Computed values

formula & symmetry & system & method & remark & result \\
\hline
monoclinic AgAsO$_3$ & C2/m & - & DFT (PBEsol) & doubtful: the gap is so narrow that the bands may be inverted & hole effective mass (harmonic mean over directions) 0.530 m0 \\
tetragonal Sr$_2$SnO$_3$F$_2$ & P4/nmm & - & DFT (PBEsol) & - & frequency of the lowest Γ-point optical mode (negative values denote imaginary frequencies) 25.90 1/cm; average high-frequency dielectric constant 3.354; static refractive index n(0) averaged over directions 1.831; optical anisotropy Δn (n$_e$ − n$_o$) -0.080 \\
CaHfNa2Te4 & P2/m, #10 & at 6 GPa & r2SCAN meta-GGA & - & calculated lowest direct band-gap energy E$_{dir}$ 0.273 eV \\
tetragonal Ba$_4$Zr$_3$O$_{10}$ & I4/mmm & - & DFT (PBEsol) & - & calculated lowest direct band-gap energy E$_{dir}$ 3.252 eV \\
tetragonal BeZnGe$_2$As$_4$ & I-4 & - & SevenNet-l3i5+D3(BJ) (machine-learned potential) & - & elastic stiffness c44 32.01 GPa; Hill-averaged Poisson ratio 0.346; polycrystalline longitudinal sound velocity 4.599 km/s; speed of sound (shear waves, polycrystal) 2.230 km/s; Debye characteristic temperature from elastic data 270.2 K \\
hexagonal CaCd$_5$ & P6/mmm & - & DFT (PBEsol) & - & DOS near E$_F$ (about ±0.2 eV) 0.375 states/eV per atom; isotropically averaged Drude plasma energy 5.666 eV; Drude plasma frequency for light polarized in the basal plane 5.355 eV; intraband plasma frequency ω$_p$ (E ∥ c) 6.243 eV; direction-averaged ρλ 14.29 10⁻¹⁶ Ω m²; in-plane ρ$_0$ × λ (⊥ c) 15.01 10⁻¹⁶ Ω m² \\
NiSbTe & Pmn21 & - & r2SCAN meta-GGA & - & DOS near E$_F$ (about ±0.2 eV) 0.553 states/eV per atom; isotropically averaged Drude plasma energy 4.385 eV; direction-averaged ρλ 14.41 10⁻¹⁶ Ω m² \\
tetragonal ordered Ga$_{0.4}$Al$_{0.6}$N & I4/mmm & pressure: 6 GPa & LAK & - & V/N 9 A^3/atom \\